DFT results

GGA-PBEsol predicts that MoPdSi2 (space group No. 4) has a volume of 14 Å³ per atom.
GGA-PBEsol gives AuCu3O2 (space group No. 166) a volume of 14 Å³ per atom.
LDA gives YScAlN3 (space group No. 44) a volume of 11 Å³ per atom.
rev-vdW-DF2 predicts that AlB5P6 (space group No. 6) has a volume of 13 Å³ per atom.